Calculated properties

PBEsol+SOC gives AuPbBi (space group F$\bar{4}$3m, No. 216) (remark: without LO-TO splitting) a highest zone-center phonon of 83 cm-1.
MACE-MPA-0 (machine-learned potential) gives SrLaAgAl (space group F$\bar{4}$3m, No. 216) a longitudinal speed of sound in a polycrystal of 3.455 km/s, a transverse speed of sound in a polycrystal of 1.978 km/s and an elastic Debye temperature of 213.0 K.
PBEsol gives V4Au (space group I4/m) a volume of 13.7 Å³/atom.
HSE06 predicts that BaSrFe$_{2}$Rh$_{2}$P$_{4}$ (space group C222, No. 21) has a formation energy of -0.74 eV/atom.